Calculated properties

VSnPtSe6 (vanadium tin platinum selenide) [No. 8], nanosheet, N = 2 layers
functional: HSE06+D3(BJ)
VBM depth below vacuum: 6.0 eV

Ag3BiSe4 (silver bismuth selenide) [No. 215]
functional: N12
average volume per atom: 28 A^3/atom